Computed values

According to HISS, an interstitial boron atom ($\mathrm{B_{i}}$) in m-HfO$_2$ (total magnetization (μB): 1 for q = -2, 0 for q = -3, metastable minimum for q = -2) (remark: one charge is never the lowest (negative U); such barriers missed their lab check, and real ones can be far lower) has a classical barrier for electron capture at charge state -2 (configuration-coordinate diagram) of 0.04 eV and a ΔE$_b$ for e⁻ capture (Marcus), initial charge state -2 of 0.04 eV. According to CCSD(T)//ωB97X-D3(BJ), gaseous CoF2(NH2) (name: amidodifluorocobalt) (remark: not checked against measurements; a ground state's spin is unsure) has an IP_ad of 10.18 eV. According to r²SCAN ΔSCF on r²SCAN+rVV10 geometries, a Zr atom (bonded to 4 N, and to 2 O of the surface) of intact adsorbed Zr(NMe2)4 on bare amorphous InGaZnO4 (coverage 0.86 per nm²) (remark: not checked against measurements; one small patch, and a learned potential made the glass; partly dissociated, with a bond stretched by over 18%; less sure for a transition metal in a compound) has a core-level Zr 3d5/2 binding-energy shift (relative to Zr bonded to 4 N in gaseous Zr(NMe2)4) of 2.20 eV, an initial-state part of the Zr 3d5/2 shift (relative to Zr bonded to 4 N in gaseous Zr(NMe2)4) of 3.13 eV and a final-state (screening) part of the Zr 3d5/2 shift (relative to Zr bonded to 4 N in gaseous Zr(NMe2)4) of -0.93 eV. According to ωB97X-D3(BJ), gaseous RuF2(CO)4 (name: tetracarbonyldifluororuthenium) has a Hirshfeld atomic charge of Ru of 0.41 e, a Hirshfeld charge q(F) per atom of -0.37 e, a minimum Hirshfeld charge on a single CO ligand of 0.03 e and a highest Hirshfeld charge on any carbonyl ligand of 0.14 e. At the harmonic transition-state theory on optB88-vdW//rev-vdW-DF2 level, scission of surface-bound CH$_3$C(CH$_2$)(CH$_3$)NH$_2$ into surface-bound CH$_3$C(CH$_2$)CH$_3$ and NH$_2$ on the N/Ti termination of TiN(100) (remark: the same calculation in rev-vdW-DF2 missed its lab check on barriers) shows a log10 k$_f$(200 °C) in s⁻¹ of 6.1, a log10 k$_f$(300 °C) in s⁻¹ of 7.6, a log10 k$_f$(400 °C) in s⁻¹ of 8.6 and a 300 °C reverse rate constant per site at unit coverages, log10(k/s⁻¹) of 4.8. At the ωB97M-V//ωB97X-D3(BJ) level, the gas-phase silylation MoHCp(CO)3 + SiH4 → Mo(SiH3)Cp(CO)3 + H2 shows an Eckart-barrier tunneling enhancement factor at the highest saddle point at 100 °C of 1.3, an Eckart-barrier tunneling enhancement factor at the highest saddle point at 200 °C of 1.2, an Eckart-barrier tunneling enhancement factor at the highest saddle point at 300 °C of 1.1 and an Eckart-barrier tunneling enhancement factor at the highest saddle point at 400 °C of 1.1. At the r²SCAN + T-matrix level, tin substituting for phosphorus (SnP) in zinc-blende GaP (in the q = -1 charge state) (remark: not checked against measurements; the defect's scattering is probably a little low; a weak resonance can come from the cell's size) shows a frequency of resonant phonon scattering of 2.1 THz. According to HSE06 hybrid DFT, polar orthorhombic (Pca2_1) HfO$_2$, Y on 3.12% of cation sites, Gd on 3.12% of cation sites, compensating O vacancies on 1.56% of O sites (relaxed lattice parameters and positions (zero stress), one Hf$_{30}$YGdO$_{63}$ SQS, no configurational averaging) (remark: not checked against measurements) has a unit-cell edge length a of 5.262 angstrom, a b-axis lattice parameter of 5.051 angstrom and a lattice constant c of 5.092 angstrom. According to ωB97M-V//ωB97X-D3(BJ), the separation of B(SiH$_3$)⁺ into B⁺ and SiH$_3$ fragments in vacuum (remark: not checked against measurements) has an E$_{diss}$ at 0 K of 2.60 eV. At the ωB97M-V//ωB97X-D3(BJ) level, the gas-phase dissociative ionization e⁻ + GeCl2(NCMe) → GeCl(NCMe) + Cl⁺ + 2 e⁻ (NCMe: acetonitrile) (remark: not checked against measurements) shows a thermodynamic threshold energy at 0 K of 17.05 eV. According to r²SCAN on r²SCAN+rVV10 geometries, intact adsorbed CF2 on clean Si(100)-p(2×2) with buckled dimers (coverage = 0.85/nm2) has an adsorbate-induced vacuum level shift relative to the adsorbate-free surface of 0.19 eV. At the PBE0-D3(BJ)//ωB97X-D3(BJ) level, gaseous Ir(C5Me5)(CO)2 (name: dicarbonyl(pentamethylcyclopentadienyl)iridium) (remark: not checked against measurements) shows an IE_v of 6.84 eV and an IP_ad of 6.67 eV. According to r²SCAN-D4//ωB97X-D3(BJ), the gas-phase ion-pair formation e⁻ + SiMe(OSiH3) → Si(OSiH3)⁺ + CH3⁻ + e⁻ (remark: not checked against measurements) has a thermodynamic threshold energy at 0 K of 9.48 eV. At the rev-vdW-DF2 level, ScCl$_3$ adsorbed on Al$_3$Sc(111) exposing both Al and Sc atoms (remark: this method missed its lab check) shows an energy of adsorption (negative = exothermic) of -2.97 eV and a formation energy, ΔE$_{form}$, using solid Sc, HCl gas and H$_2$ gas as references of -7.29 eV. According to DD-PBE0 on HSE06 geometries, Cl on C's site next to a vacancy of C in 4H-SiC (space group P63mc) (4H polytype, charge +2, spin 1/2, on the quasi-cubic site of C and the quasi-cubic site of C, about C1 symmetry, nucleus: Si with 4 C at 1.88 to 1.89 Å, 6.25 Å from the atom with the most spin) has a spin density integrated over the atom's Voronoi cell of 0.014 electrons. According to LAK on r²SCAN+rVV10 geometries, 2H-WSe2 (P63/mmc) with N on 1.56% of the Se sites (5.0×10²⁰ cm⁻³) (bulk layered crystal, periodic array of neutral dopants, at the undoped r2SCAN+rVV10 lattice, no spin-orbit coupling) (remark: not checked against measurements; its carriers are neither clearly free nor bound; the valence band edge is ill-defined) has a ΔE$_{VBM}$ (doped − undoped, lowest sublevel, minority spin) of -0.464 eV, a spectral weight of the lowest sublevel of the split VB edge for minority spin of 25 %, a ΔE on doping, 2nd-lowest split VBM level (minority spin) of 0.255 eV and a spectral weight of the second-lowest VBM-derived level (minority spin) of 72 %.